First-principles data

crystal & case & functional & remark & result \\
\hline
F-doped amorphous In-Zn-O (one F_O, In:Zn = 1:2) & replacing O that was bonded to In at 2.11, 2.13, 2.26 and 2.32 Å, Fermi energy at the conduction band edge, with respect to ½F$_{2}$ and ½O$_{2}$ & HSE06 (relaxed in HSE06) & a learned potential made the glass; not checked against measurements; one site in one model; includes a lasting rearrangement of the glass & defect formation energy, q = +1 -1.09 eV \\
bare (0001) face of ruthenium & reaction TiBr4 → TiBr3* + Br*, 1.01 nm² supercell & rev-vdW-DF2//r²SCAN+rVV10 & r2SCAN+rVV10 missed its lab check on barriers; a higher saddle may lie on the way; other bonds change too & apparent barrier (transition state vs. separated reactants) -3.74 eV \\
interstitial O in loosely packed, low-density amorphous InGaZnO$_{4}$ (4.75 g/cm³) & charge -1, with O bonded to Zn at 1.94 Å, Zn at 2.07 Å & DFT (r2SCAN) & a learned potential made the glass & Bader charge on that O atom -0.80 e \\
hydroxylated m-ZrO$_{2}$($\bar{1}$11) with 4.5 × 10¹⁴ bridging OH/cm² & reaction [C4H9S]* + Ru(EtCp)2 → EtCp* + [C4H9S]Ru(EtCp)* (Ru(EtCp)2 = bis(ethylcyclopentadienyl)ruthenium) at a full inhibitor layer of butanethiol (bound by BuSH + OH* → C4H9S* + H2O; 3.0 per nm²), less one molecule per cell,, 1.33 nm² supercell & optB88-vdW//r²SCAN+rVV10 & not checked against measurements; from a constrained structure, not a true saddle & apparent barrier (transition state vs. separated reactants) 0.74 eV; activation barrier from the adsorbed state 2.08 eV \\
gas-phase reaction Sc2(N(CH3)2)6 → 2 Sc(N(CH3)2)3 & - & r²SCAN+rVV10//PBE0-D3(BJ) & not checked against measurements & enthalpy of dissociation at 298 K 249.1 kJ/mol \\
bare (110) face of molybdenum & reaction Mo(NMe2)4 → C8H23MoN4* + H* (by C-H scission; Mo(NMe2)4 = tetrakis(dimethylamido)molybdenum) at a full inhibitor layer of acetylacetone (enol) (bound by Hacac → C5H7O2* + ½ H2; 3.3 per nm²), 1.54 nm² supercell & rev-vdW-DF2//r²SCAN+rVV10 & not checked against measurements; a product has no bond to the surface, and might desorb & E(adsorbed products) − E(separated reactants) 0.31 eV \\
gas-phase reaction NbF5(py) → NbF5 + pyridine & py: pyridine & PBE0-D3(BJ) & - & r(Nb-N), leaving ligand, reactant geometry 2.320 angstrom; total Wiberg-Mayer bond order to the leaving ligand 0.34; reciprocal of the compliance constant of the bond that breaks 118 N/m; total Bader charge of the departing ligand in the reactant complex 0.15 e; vertical electronic dissociation energy (unrelaxed fragments) 166 kJ/mol \\
5-layer stack of WSe2 in AbA CaC AbA BaB AcA stacking & atomic planes listed from the bottom, A/B/C for anions and a/b/c for cations & rev-vdW-DF2 with spin-orbit coupling & not checked against measurements & mean electrostatic potential at the atomic positions in layer 2 referenced to that in layer 1 (bottom layer counted first) 59.6 mV; mean electrostatic potential at the atomic positions in layer 3 referenced to that in layer 2 (bottom layer counted first) -50.5 mV; mean electrostatic potential at the atomic positions in layer 4 referenced to that in layer 3 (bottom layer counted first) -1.9 mV; mean electrostatic potential at the atomic positions in layer 5 referenced to that in layer 4 (bottom layer counted first) -60.0 mV \\